formula  symmetry  case  method  remark  formation enthalpy [eV]
RuNiAl$_{12}$ intermetallic  No. 38  Ru$_{i}^{0}$, supercell size: 28 atoms, reference: pure elements  DFT (LDA)  doubtful: it includes the strain energy of another functional's geometry  -0.6
Ca$_3$Al$_3$Si$_2$TaO$_{14}$  No. 150  V$_{O}^{0}$ (next to 1 Al and 1 Si), supercell size: 46 atoms, reference: pure elements  DFT-PBEsol  -  5.8
Mg2HgZn5S8  P3m1  neutral S vacancy (site 2 of 8), 64-atom cell, from the pure elements  vdW-DF  doubtful: it includes the strain energy of another functional's geometry  2.1
La2Pd3InSi4  P-4m2  neutral Si vacancy (site 3 of 3), 30-atom cell, from the pure elements  hybrid DFT (HSE06)  doubtful: it includes the strain energy of another functional's geometry  1.3
Mg$_2$TiSiN$_4$  No. 31  Cu$_{i}^{0}$, supercell size: 32 atoms, reference: pure elements  r²SCAN+rVV10  -  4.8
Mg$_3$Y$_2$Si$_3$N$_8$  No. 6  H$_{i}^{0}$, supercell size: 32 atoms, reference: pure elements  DFT (LDA)  doubtful: it includes the strain energy of another functional's geometry  0.2
PbO  I4/m  neutral O vacancy, 24-atom cell, Pb-rich  DFT (LDA)  doubtful: it includes the strain energy of another functional's geometry  1.1
Ta$_3$Cr$_8$Ga intermetallic  No. 156  V$_{Cr}^{0}$ (site 2 of 4), supercell size: 36 atoms, reference: pure elements  hybrid DFT (HSE06)  doubtful: it includes the strain energy of another functional's geometry  1.5
InGa$_3$P$_2$Sb$_2$  No. 115  In$_{Ga}^{0}$ (next to 4 Sb), supercell size: 32 atoms, reference: pure elements  WC  doubtful: it includes the strain energy of another functional's geometry  0.4
Ba$_2$RhPdGa intermetallic  No. 129  Pd$_{Ga}^{0}$, supercell size: 30 atoms, reference: pure elements  DFT-PBEsol  -  1.5
CsAlTe3  P21/c  neutral Te interstitial, 40-atom cell, from the pure elements  PET-OMat-S (machine-learned potential)  -  0.4
YAgHfS4  Imma  neutral S-on-Hf antisite, 28-atom cell, from the pure elements  DFT-PBEsol  -  6.6
strontium iron aluminum oxide Sr$_2$FeAlO$_6$  No. 123  V$_{Sr}^{0}$, supercell size: 40 atoms, reference: pure elements  TM  doubtful: it includes the strain energy of another functional's geometry  9.1
zirconium titanium chromium nitride Zr$_2$Ti$_2$CrN$_5$  No. 160  Ti$_{Zr}^{0}$ (site 2 of 2), supercell size: 40 atoms, reference: pure elements  SevenNet-l3i5 (machine-learned potential)  -  -0.4
sodium cadmium tin oxide Na$_2$CdSnO$_4$  No. 10  Sn$_{Cd}^{0}$, supercell size: 32 atoms, reference: pure elements  N12  doubtful: it includes the strain energy of another functional's geometry  0.8
Hf$_4$Sb$_2$AsP  No. 164  As$_{Sb}^{0}$, supercell size: 32 atoms, reference: pure elements  hybrid DFT (HSE06)  doubtful: it includes the strain energy of another functional's geometry  -0.7
W$_2$STe$_3$  No. 31  V$_{W}^{0}$ (next to 6 Te), supercell size: 24 atoms, reference: pure elements  hybrid DFT (HSE06)  doubtful: it includes the strain energy of another functional's geometry  2.8
Ti$_2$FeRh$_2$CuAl$_2$  No. 115  Ti$_{Rh}^{0}$ (site 1 of 2), supercell size: 32 atoms, reference: pure elements  MACE-MPA-0 (machine-learned potential)  -  2.4
InSbSe3  -  neutral Se vacancy (next to 1 In and 2 Sb) in a sheet, 20-atom cell, from the pure elements  DFT-PBEsol  doubtful  1.5
Ir$_5$In$_2$Sn$_5$ intermetallic  No. 107  In$_{Ir}^{0}$ (9-fold site), supercell size: 36 atoms, reference: pure elements  MS-B86bl  doubtful: it includes the strain energy of another functional's geometry  2.1
PtIn$_5$ intermetallic  No. 140  V$_{Pt}^{0}$, supercell size: 24 atoms, chemical potential limit: Pt-rich  r²SCAN+SOC  doubtful: it includes the strain energy of another functional's geometry  1.9
HfZr2TaN4  P-6m2  neutral Zr-on-Hf antisite, 32-atom cell, from the pure elements  DFT-PBEsol  -  0.0
MgZn2Se3  I-4m2  neutral Se vacancy (next to 4 Zn), 30-atom cell, from the pure elements  MACE-MPA-0 (machine-learned potential)  -  3.6
indium aluminum antimonide In$_3$Al$_2$Sb$_5$  No. 119  V$_{In}^{0}$ (site 1 of 2), supercell size: 30 atoms, reference: pure elements  r²SCAN+rVV10  doubtful: it includes the strain energy of another functional's geometry  2.9